| crystal | case | method | remark | Mo 3d5/2 binding energy (referenced to the Fermi level, calibrated to one measured line) [eV] | Mo 3d5/2 chemical shift referenced to the substrate's own Mo 3d5/2 line [eV] |
|---|---|---|---|---|---|
| clean Mo(110) surface | surface Mo atom (bonded to H and 10 Mo, and to As of the adsorbate; level with the adsorbate-free surface's top heavy atom) beside reacted AsH3 (split into As (on Mo) and 3 × H (on Mo)), adsorbed at a surface density of 0.89 × 10¹⁴ per cm² | PBEsol ΔSCF on r2SCAN+rVV10 geometries | its lab check passed, but had no case like this; other products may be lower | 227.80 | -0.10 |